reaction Mo(CH2CHCH2)Cp(CO)* → Mo(CH2CHCH2)(Cp)* + CO* on Mo(110) by harmonic transition-state theory on r2SCAN+rVV10//rev-vdW-DF2 (remark: the same calculation in rev-vdW-DF2 missed its lab check on barriers) => log10(kf/s⁻¹) at 200 °C 5.0, log10(kf/s⁻¹) at 300 °C 6.4, log10(kf/s⁻¹) at 400 °C 7.3, log10 of the reverse rate constant in s⁻¹ at 300 °C, per site at unit coverages 7.1